Co8CrMn7S16 (P-4), neutral S vacancy (V_{S}), μ_S at the S-rich limit by r²SCAN -> E_form 4.0 eV
CsNaMnAs2O6 (P21), neutral O vacancy, O-rich by r2SCAN+U -> E_form 2.4 eV
Ir4KO24Sr7Ta4 (R3), neutral O vacancy (V_{O}), μ_O at the O-rich limit by r²SCAN -> E_form 4.3 eV
As4Ca8Cd3MgTe6 (Pm), neutral As vacancy (V_{As}), μ_As at the As-rich limit by r2SCAN+rVV10 -> E_form 2.9 eV
O10ScSr2TlV2 (P-1), neutral O vacancy (Vac_{O}), μ_O at the O-rich limit by B3LYP -> E_form 1.7 eV
Hf2Li12Mg3N18Zr7 (Cm), neutral N vacancy (V_{N}), μ_N at the N-rich limit by r²SCAN -> E_form 4.2 eV
As8NbPd (P-31c), neutral Nb vacancy (V_{Nb}), μ_Nb at the Nb-rich limit by r2SCAN+rVV10 -> E_form 2.5 eV
Ac3BiS3 (P213), neutral S vacancy (V_{S}), μ_S at the S-rich limit by r2SCAN+rVV10 -> E_form 4.2 eV